DFT results

Pr4Cu4O11 (P2/m, #10)
functional: r2SCAN+U
bulk modulus K: 153 GPa

NiBeSi (Pnma, #62)
functional: r2SCAN
bulk modulus K: 181 GPa

Re2IrB6 (Cmcm, #63)
functional: r2SCAN
bulk modulus K: 341 GPa

LiAl3Si6 (Pmma, #51)
functional: PBEsol
bulk modulus K: 82 GPa